| Compound | System | Method | Remark | Quadrupole coupling C_Q of ⁶⁷Zn [MHz] |
|---|---|---|---|---|
| non-crystalline InGaZnO$_{4}$ | Zn atom (bonded to 4 O; 1.82 Å from the defect) at an O vacancy (charge 0; the missing O was bonded to 1 In and 3 Zn; nearest metals Zn at 1.6 Å, In at 1.7 Å, Zn at 1.8 Å, Zn at 2.8 Å and Zn at 3.3 Å) | HSE06 on r2SCAN geometries | such values missed their lab check; a learned potential made the glass; includes a lasting rearrangement of the glass | -18.9 |